optB88-vdW//rev-vdW-DF2 run on NH₂(ads) on Rh(111) precovered with cyclopentadienyl (Cp) groups at 1.3 per nm², cell cross-section 1.57 nm^2 (remark: the same calculation in rev-vdW-DF2 missed its lab check on clean surfaces) finished: formation energy ΔE_f with respect to gaseous NH₃ and H₂ = -0.40 eV